DFT results

Calculations on UMn$_2$Ge$_2$ (space group I4/mmm, No. 139) ((001) plane strained biaxially by +3.6%) with MACE-MPA-0 (machine-learned potential) yield an energy relative to the unstrained cell of 14.40 meV/atom and a mean in-plane stress, positive in tension of 3.701 GPa. With r²SCAN, we obtain for cubic TiS$_2$ ((110) plane strained biaxially by -2%) an energy relative to the unstrained cell of 6.541 meV/atom and a mean in-plane stress, positive in tension of -2.500 GPa. Calculations on wurtzite ZnTe (space group P63mc) (-1% uniaxial strain along [11-20]) with PET-OMAD-S+D3(BJ) (machine-learned potential) yield an energy relative to the unstrained cell of 0.577 meV/atom and a uniaxial stress, positive in tension of -0.682 GPa. With r²SCAN, we obtain for anatase TiO$_2$ (space group I4$_1$/amd, No. 141) (shear strain of +1.5% between the [001] and [110] directions) an energy relative to the unstrained cell of 0.419 meV/atom and a shear stress of 0.785 GPa.